DFT results

ωB97X-D3(BJ) predicts that gaseous TaCl2I (name: dichloroiodotantalum) (remark: a ground state's spin is unsure) has a stockholder (Hirshfeld) charge on Ta of 0.41 e, a per-atom Cl Hirshfeld charge of -0.14 e, a stockholder (Hirshfeld) charge on I of -0.13 e, a Hirshfeld spin population on the Ta atom of 1.80, a Hirshfeld atomic spin population of each Cl of 0.04 and a Hirshfeld spin population on the I atom of 0.13.
ωB97X-D3(BJ) predicts that gaseous TaMeCl4⁻ (doublet, anion of: tetrachloro(methyl)tantalum) has a stockholder (Hirshfeld) charge on Ta of 0.43 e, a Hirshfeld partial charge on the methyl (Me) ligand of -0.22 e, a lowest Hirshfeld partial charge on any Cl atom of -0.34 e, a max. Hirshfeld charge on one Cl atom of -0.25 e, a Hirshfeld spin population on the Ta atom of 0.79 and a methyl Hirshfeld spin population of 0.04.
ωB97X-D3(BJ) gives gaseous Ta(CH2Ph)Cl4 (name: (benzyl)tetrachlorotantalum) a stockholder (Hirshfeld) charge on Ta of 0.59 e, a Hirshfeld charge on the benzyl ligand of 0.01 e, a lowest Hirshfeld partial charge on any Cl atom of -0.16 e and a max. Hirshfeld charge on one Cl atom of -0.14 e.
ωB97X-D3(BJ) predicts that gaseous TaCl2(OH) (name: dichloro(hydroxo)tantalum) (remark: a ground state's spin is unsure) has a stockholder (Hirshfeld) charge on Ta of 0.40 e, a per-atom Cl Hirshfeld charge of -0.15 e and a charge on the hydroxy group from Hirshfeld population analysis of -0.09 e.
ωB97X-D3(BJ) gives gaseous TaOF (name: fluorooxotantalum) a stockholder (Hirshfeld) charge on Ta of 0.59 e, a stockholder (Hirshfeld) charge on O of -0.38 e and a stockholder (Hirshfeld) charge on F of -0.21 e.
ωB97X-D3(BJ) predicts that gaseous TaCl3I (name: trichloroiodotantalum) has a stockholder (Hirshfeld) charge on Ta of 0.48 e, a per-atom Cl Hirshfeld charge of -0.13 e, a stockholder (Hirshfeld) charge on I of -0.08 e, a Hirshfeld spin population on the Ta atom of 0.77, a Hirshfeld atomic spin population of each Cl of 0.05 and a Hirshfeld spin population on the I atom of 0.07.
ωB97X-D3(BJ) predicts that gaseous Ta(OH)3⁻ (doublet, anion of: trihydroxotantalum) (remark: the ion is at best metastable) has a stockholder (Hirshfeld) charge on Ta of -0.01 e, a minimum q_Hirshfeld among the OH ligands of -0.35 e, a maximum OH ligand charge (Hirshfeld) of -0.32 e, a Hirshfeld spin population on the Ta atom of 0.93, a lowest integrated spin density on one hydroxyl ligand (Hirshfeld partitioning) of 0.01 and a highest Hirshfeld spin population of any OH ligand of 0.06.
ωB97X-D3(BJ) gives gaseous TaOF3⁺ (doublet, cation of: trifluorooxotantalum) a stockholder (Hirshfeld) charge on Ta of 1.34 e, a stockholder (Hirshfeld) charge on O of -0.05 e, a per-atom F Hirshfeld charge of -0.10 e, a Hirshfeld spin population on the Ta atom of 0.06, a Hirshfeld spin population on the O atom of 0.91 and a Hirshfeld atomic spin population of each F of 0.00.
ωB97X-D3(BJ) gives gaseous TaF5(AsH3)⁺ (doublet, in loosely held pieces, cation of: (arsine)pentafluorotantalum) a stockholder (Hirshfeld) charge on Ta of 1.09 e, a lowest Hirshfeld partial charge on any F atom of -0.22 e, a max. Hirshfeld charge on one F atom of -0.17 e, a Hirshfeld spin population on the Ta atom of 0.01, a lowest Hirshfeld atomic spin density among the F atoms of 0.00 and a maximum Hirshfeld spin population on a single F atom of 0.07.
ωB97X-D3(BJ) predicts that gaseous TaCl2(OEt)⁻ (doublet, anion of: dichloro(ethoxo)tantalum) has a stockholder (Hirshfeld) charge on Ta of -0.02 e, a lowest Hirshfeld partial charge on any Cl atom of -0.36 e, a max. Hirshfeld charge on one Cl atom of -0.35 e, a Hirshfeld fragment charge of the ethoxido ligand of -0.27 e, a Hirshfeld spin population on the Ta atom of 0.89 and a lowest Hirshfeld atomic spin density among the Cl atoms of 0.04.
ωB97X-D3(BJ) gives gaseous TaS2⁻ (singlet, anion of: tantalum disulfide) a stockholder (Hirshfeld) charge on Ta of 0.03 e and a per-atom S Hirshfeld charge of -0.52 e.
ωB97X-D3(BJ) predicts that gaseous Ta(O)H2⁺ (singlet, cation of: dihydridooxotantalum) has a stockholder (Hirshfeld) charge on Ta of 1.28 e, a stockholder (Hirshfeld) charge on O of -0.22 e and a per-atom H Hirshfeld charge of -0.03 e.